Simulation summary

DD-r2SCAN predicts that Ti on In's site next to a vacancy of O in bixbyite In2O3 (Ia-3) (on the In site with 6 O neighbours at a mean 2.19 Å, net spin 1 μB at charge +2 and 0 μB at charge +1, in a metastable form at charge +1) (remark: a lower state was found; one charge is never the lowest (negative U); the pair isn't bound at some charges; such values missed their lab check) has a relaxation energy (charge +2, from the geometry of charge +1) of 0.70 eV, a Huang Rhys factor (charge +2, from the geometry of charge +1) of 32, an effective phonon energy (charge +2, along the +2/+1 configuration coordinate) of 16 meV and an effective phonon energy (charge +1, along the +2/+1 configuration coordinate) of 16 meV. DD-r2SCAN gives the point defect Y_Ca in alpha-calcium fluoride (total magnetic moment 1 μB for q = 0 and 0 μB for q = -1, metastable configuration at q = -1) (remark: one charge is never the lowest (negative U); such values missed their lab check) a relaxation energy (charge 0, from the geometry of charge -1) of 1.62 eV, a Huang Rhys factor (charge 0, from the geometry of charge -1) of 41, an effective phonon energy (charge 0, along the 0/-1 configuration coordinate) of 33 meV, an effective phonon energy (charge -1, along the 0/-1 configuration coordinate) of 38 meV and an emission width at 0 K (hole capture at charge -1) of 0.64 eV. HSE06 gives B on Be's site in wurtzite BeO (P63mc) (net spin 0 μB at charge +1 and 1 μB at charge 0) (remark: one charge is never the lowest (negative U); such values missed their lab check) a relaxation energy (charge +1, from the geometry of charge 0) of 3.83 eV. DD-r2SCAN gives the point defect Feᵢ in monoclinic hafnium oxide (total magnetic moment 3 μB for q = +1 and 2 μB for q = 0) (remark: such values missed their lab check) a relaxation energy (charge +1, from the geometry of charge 0) of 1.14 eV.